{"formula": "TaW₄MoN₆", "sg": "P3m1, No. 156", "case": "V_{W}[0] center (site 1 of 4), 48-atom host supercell, chemical potentials taken from the elemental phases", "xc": "MACE-MPA-0 (machine-learned potential)", "E_f [eV]": 0.5}
{"formula": "MnFeAs", "sg": "P6̄2m, No. 189", "xc": "r2SCAN meta-GGA", "net magnetization [μ_B/atom]": 1.6}